Computed values

## bare p(2×2) buckled-dimer (100) surface of silicon modified by adding 1.7 HF per square nanometer, recoil ejection of H from the surface, H recoil perpendicular to and away from the surface, site 0.07 Å below the outermost atom, 1 H–Si surface bond, cell area 1.18 nm², 0 K
r²SCAN molecular dynamics results
remark: this method missed its lab check on differences between elements' cohesive energies; from the kinematics of one elastic head-on hit from behind, so not a sputtering threshold
minimum He ion energy to give the threshold recoil: 5.58 eV
minimum Ne ion energy to give the threshold recoil: 19.8 eV
minimum Ar ion energy to give the threshold recoil: 37.3 eV
minimum Kr ion energy to give the threshold recoil: 76.3 eV
minimum Xe ion energy to give the threshold recoil: 119 eV
minimum electron energy to give the threshold recoil: 1.65 keV